## ZB InP, (O_P + N_P) complex, charge 0, spin 1/2, about Cs symmetry, nucleus: P with 4 In at 2.55 to 2.60 Å, 4.44 Å from the atom with the most spin, mean of 2 alike
HSE results
remark: the isotropic part lacks core polarization
isotropic ³¹P hyperfine coupling a: 49.6 MHz
axial ³¹P hyperfine coupling b (A∥ = a + 2b): 4.13 MHz

## zinc-blende GaP (space group F4̄3m, #216), (Si_Ga + O_P) complex, charge -1, spin 1/2, about C1 symmetry, nucleus: P with 4 Ga at 2.35 to 2.57 Å, 2.57 Å from the atom with the most spin
HSE results
remark: this charge is never the stable one; the isotropic part lacks core polarization
isotropic ³¹P hyperfine coupling a: 254 MHz
axial ³¹P hyperfine coupling b (A∥ = a + 2b): 6.60 MHz